{"formula": "tetragonal Ta5VCr2 intermetallic", "sg": "I4/mmm, No. 139", "xc": "AM05", "remark": "doubtful: it includes the strain energy of another functional's geometry", "energy of mixing from V3Cr and Ta3Cr in the P4/mmm structure [meV/atom]": 18.41}